First-principles data

MoO2Br2* → MoOBr2* + O* on Mo(111) / RPBE//rev-vdW-DF2 (remark: this method puts whole depositions too far uphill) / reaction energy at infinite separation of the adsorbed species: -0.03 eV
Cu2O(100) with a bridging OH density of 5.6 nm⁻², as a model of the native oxide on Cu, reaction [C4H9S]* + HfCl4 → Cl* + [C4H9S]HfCl3 at a full inhibitor layer of butanethiol (bound by BuSH + OH* → C4H9S* + H2O; 5.6 per nm²), less one molecule per cell,, supercell area of 1.43 nm² / HSE06-D3(BJ)//r²SCAN+rVV10 (remark: not checked against measurements) / reaction energy between isolated reactants and isolated products: 1.37 eV
CH2CCHCCH2* dissociation to CH2CCHCCH* + H* on the NiSi(111) surface exposing both Ni and Si / optB88-vdW//rev-vdW-DF2 (remark: not checked against measurements) / reaction energy at infinite separation of the adsorbed species: -0.24 eV
the reaction CH3C(C)C(C)CH2* + O* → CH2C(C)C(C)CH2* + OH* on Ru(10-15) / rev-vdW-DF2 (remark: not checked against measurements) / reaction energy at infinite separation of the adsorbed species: 0.24 eV
CH2CH* → C2H2* + H* on Ni(111) / optB88-vdW//rev-vdW-DF2 (remark: not checked against measurements) / reaction energy at infinite separation of the adsorbed species: -0.59 eV
bare Rh(111), reaction RuCp2 → Ru(C5H5)* + C5H5* (dissociative adsorption), 0.99 nm² cell / r²SCAN+rVV10 (remark: not checked against measurements; r2SCAN+rVV10's magnetism here may be an artefact) / reaction energy ΔE, separated reactants → product: -2.77 eV / reaction energy relative to the separated reactants, product at the best site found: -3.12 eV
a-TiO2 slab with 4.1 surface OH per nm², reaction [C4H9S]* + MoCl5 → Cl* + [C4H9S]MoCl4 at a full inhibitor layer of butanethiol (bound by BuSH + OH* → C4H9S* + H2O; 2.7 per nm²), less one molecule per cell,, supercell area of 1.46 nm² / HSE06-D3(BJ)//r²SCAN+rVV10 (remark: not checked against measurements; one patch of a glass that a learned potential made; the separated products may be too high) / reaction energy between isolated reactants and isolated products: -0.56 eV
bare W(110), reaction Zr(NMe2)4 → C8H23N4Zr* + H* (by C-H scission; Zr(NMe2)4 = tetrakis(dimethylamido)zirconium), 1.13 nm² cell / r²SCAN+rVV10 (remark: not checked against measurements) / ΔE_rxn (separated reactants → adsorbed products, surface annealed): -5.18 eV
reaction Ti(CH3NCH2)(N(CH3)2)2(Cp)* → Ti(N(CH3)2)2(Cp)* + CH3NCH2* on Si-terminated C54-TiSi2(111) / r²SCAN+rVV10//rev-vdW-DF2 (remark: this method puts whole depositions too far uphill) / reaction energy at infinite separation of the adsorbed species: -1.07 eV
reaction Cu(hfac)(cod)* → Cu(CF3C(O)CC(CF3)O)(cod)* + H* on Cu(111), cod: 1,5-cyclooctadiene, hfac: hexafluoroacetylacetonate / rev-vdW-DF2 (remark: this method puts whole depositions too far uphill) / reaction energy at infinite separation of the adsorbed species: 0.31 eV
methyl-terminated amorphous SiO2 with residual OH (2.8 Si-CH3 and 1.4 OH per nm²), a model of SiOCH, reaction [C2H3O2]* + Ru(EtCp)(NC4H4) → EtCp* + [C2H3O2]Ru(NC4H4) (Ru(EtCp)(NC4H4) = (ethylcyclopentadienyl)(pyrrolyl)ruthenium) at a full inhibitor layer of acetic acid (bound by AcOH + OH* → C2H3O2* + H2O; 0.7 per nm²), supercell area of 1.45 nm² / rev-vdW-DF2//r²SCAN+rVV10 (remark: not checked against measurements; one patch of a glass that a learned potential made; the by-product is still bonded; the slab may have a lower form) / relative energy of the intermediate still holding the byproduct (separated reactants = 0): 2.13 eV
otherwise H-covered Si(001)-2×1 with rebonded SB steps, reaction Ge2H6(g) → GeH3* + GeH3* (dissociative adsorption) at the two atoms of the upper terrace's last dimer (bare Si and bare Si), 4.73 nm² cell / RPBE//r²SCAN+rVV10 (remark: not checked against measurements; other bonds change too; the product isn't quite the equation's) / reaction energy ΔE, separated reactants → product: -0.61 eV
TiH(NH2)F* dissociation to TiH(NH2)* + F* on the TiN(100) surface exposing both N and Ti / r²SCAN+rVV10//rev-vdW-DF2 (remark: this method puts whole depositions too far uphill) / reaction energy at infinite separation of the adsorbed species: 0.98 eV
dissociation of adsorbed CH3O into HCHO* and H* on Al-terminated θ-CuAl2(001) / RPBE//rev-vdW-DF2 (remark: not checked against measurements) / reaction energy at infinite separation of the adsorbed species: 0.23 eV
F-terminated Si0.5Ge0.5(100)-(2×1) surface with one F per dimer atom, etch step F(g) → F (on the site's own Si), with the surface's Ge-Si (the named bond) parted (the first reaction of F• near the Si-Ge back bond of (*Ge)2SiF2; once the site has reacted with 1 F2), one Si at the site coordinated before the step to F at 1.58 and 1.59 Å and Ge at 2.37 and 2.37 Å, 1.22 nm² simulation cell / RPBE//r²SCAN+rVV10 (remark: not checked against measurements; a structure isn't fully relaxed; its electronic state is in doubt; one random arrangement of the alloy) / ΔE_rxn (separated reactants → product): -4.02 eV
reaction Ni(CH3NC(CH3)NCH2)* → Ni* + CH3NC(CH3)NCH2* on Ni-terminated δ-Ni2Si(100) (axes b < a < c) / rev-vdW-DF2 (remark: this method puts whole depositions too far uphill) / reaction energy at infinite separation of the adsorbed species: 0.02 eV
reaction Zr(Cp)* → Zr(cyclo[CCHCHCHCH])* + H* on Si-terminated ZrSi2(021) (axes c < a < b) / r²SCAN+rVV10//rev-vdW-DF2 (remark: this method puts whole depositions too far uphill) / reaction energy at infinite separation of the adsorbed species: 0.32 eV
SiH3I(ads) → SiH2I(ads) + H(ads) on Si-terminated PtSi(011) (axes b < a < c) / r²SCAN+rVV10//rev-vdW-DF2 (remark: not checked against measurements) / reaction energy at infinite separation of the adsorbed species: -1.56 eV
the reaction Ni(tmeda)Cl2* + AlCl2* → Ni(tmeda)Cl* + AlCl3* on Al/Ni-terminated NiAl(110), tmeda: tetramethylethylenediamine / r²SCAN+rVV10//rev-vdW-DF2 (remark: this method puts whole depositions too far uphill) / reaction energy at infinite separation of the adsorbed species: -0.84 eV
hydroxylated ZrO2(-111) in the monoclinic phase, with 4.5 bridging OH/nm², reaction O-H* + MoO2Br2 → O-MoO2Br* + HBr, supercell area of 1.33 nm² / HSE06-D3(BJ)//r²SCAN+rVV10 (remark: not checked against measurements) / ΔE_rxn (separated reactants → adsorbed products): -2.47 eV / reaction energy between isolated reactants and isolated products: -2.00 eV / desorption energy E_des of the gas-phase product: 0.47 eV
the reaction Al(CH3)BrCl* → Al(CH3)Cl* + Br* on Al/Sc-terminated Al3Sc(111) / optB88-vdW//rev-vdW-DF2 (remark: this method puts whole depositions too far uphill) / reaction energy at infinite separation of the adsorbed species: -0.17 eV
reaction NH* → H* + N* on Mo/Si-terminated tetragonal MoSi2(110) / optB88-vdW//rev-vdW-DF2 (remark: not checked against measurements) / reaction energy at infinite separation of the adsorbed species: 0.10 eV
bond-breaking step NH3* → NH2* + H* on fluorine-precovered iridium (111), 13.6 F nm⁻², A = 1.03 nm² / optB88-vdW//rev-vdW-DF2 (remark: not checked against measurements) / reaction energy at infinite separation of the adsorbed species: 1.45 eV
SiI2CH3(a) → SiICH3(a) + I(a) on the Si-terminated (110) face of Mo3Si / r²SCAN+rVV10//rev-vdW-DF2 (remark: not checked against measurements) / reaction energy at infinite separation of the adsorbed species: -0.02 eV
a-Al2O3 slab with 7.2 surface OH per nm², reaction MoO2Br2 → MoO2Br* + Br* at a full inhibitor layer of acetylacetone (enol) (bound by Hacac + OH* → C5H7O2* + H2O; 3.6 per nm²), less one molecule per cell,, supercell area of 1.11 nm² / HSE06-D3(BJ)//r²SCAN+rVV10 (remark: not checked against measurements; a product has no bond to the surface, and might desorb; one patch of a glass that a learned potential made; the slab has a lower form) / ΔE_rxn (separated reactants → adsorbed products): -1.37 eV
CH3CNCH2* dissociation to CH3CNCH* + H* on the IrAl(110) surface exposing both Al and Ir / RPBE//rev-vdW-DF2 (remark: not checked against measurements) / reaction energy at infinite separation of the adsorbed species: -0.62 eV
reaction of adsorbed Al(C2H5)3 with adsorbed TiCl4 to give adsorbed Al(C2H5)3Cl and adsorbed TiCl3 on Al-terminated γ-TiAl(110) / r²SCAN+rVV10//rev-vdW-DF2 (remark: this method puts whole depositions too far uphill; the energy of spin polarization is rev-vdW-DF2's; the slab's lower magnetic state isn't used) / reaction energy at infinite separation of the adsorbed species: 0.69 eV
the reaction Ru(CH3C(CH2)CH3)Cl3* → RuCl3* + CH3C(CH2)CH3* on Al-terminated RuAl(100) / r²SCAN+rVV10//rev-vdW-DF2 (remark: this method puts whole depositions too far uphill; a bond is so stretched that an adsorbate may be little more than its pieces) / reaction energy at infinite separation of the adsorbed species: 1.10 eV
NH2/NH-terminated amorphous Si3N4 (4.3 NH2/nm², 4.3 NH/nm²), reaction N-H* + MoCl5 → N-MoCl4* + HCl at a full inhibitor layer of benzoic acid (bound by PhCOOH + NH2* → C7H5O2* + NH3; 4.3 per nm²), supercell area of 1.16 nm² / HSE06-D3(BJ)//r²SCAN+rVV10 (remark: not checked against measurements; its edge-sharing tetrahedra may be unusually reactive; one patch of a glass that a learned potential made; the slab has a lower form) / reaction energy between isolated reactants and isolated products: 1.58 eV
adsorbate-free In0.5Ga0.5P(110), reaction Ga(CH3)3(g) → Ga(CH3)2* + CH3* (dissociative adsorption; Ga(CH3)2 goes to the P atom and CH3 to the Ga atom) at two bonded surface atoms (bare Ga and bare P), surface supercell of 1.36 nm² / r²SCAN+rVV10 (remark: not checked against measurements; one random arrangement of the alloy) / reaction energy ΔE, separated reactants → product: -1.47 eV
CH3CHCH(a) → CH3CHC(a) + H(a) on the Al-terminated (110) face of Al3Ti / RPBE//rev-vdW-DF2 (remark: not checked against measurements) / reaction energy at infinite separation of the adsorbed species: 0.26 eV
HBr* dissociation to Br* and H* on the Si-terminated NbSi2(10-12) surface / rev-vdW-DF2 (remark: not checked against measurements) / reaction energy at infinite separation of the adsorbed species: -1.76 eV